silicon (100) surface (2×1) whose dimers each carry one hydrogen atom and one NH₂ group, with all the groups on the same side of the row, C atom (in C4F6; bonded to F and 2 C, and to Si of the surface; one of 2 alike) of reacted hexafluorobutadiene (turned into C4H4F6N2 (with H4N2 from the slab, on Si)), coverage 0.85 per nm² by r2SCAN+rVV10 (remark: other products may be lower) → carbon–fluorine bond length 1.40 Å, minimum C–C bond length 1.54 Å, maximum C–C bond length 1.56 Å, C–Si bond length to the surface 2.03 Å, Δz above the uppermost heavy atom of the adsorbate-free surface 0.0 Å